Calculated properties

- ordered HfSn₀.₅Si₀.₅O₄ (I4̄m2): HSEsol (remark: doubtful: it includes the strain energy of another functional's geometry) enthalpy of mixing ΔH_mix from the I41/amd end members HfSiO₄ and HfSnO₄ 33.37 meV per atom